Simulation summary

AlHf2VO8 in I-4; PET-OMat-S (machine-learned potential); volume 10.5 Å³/atom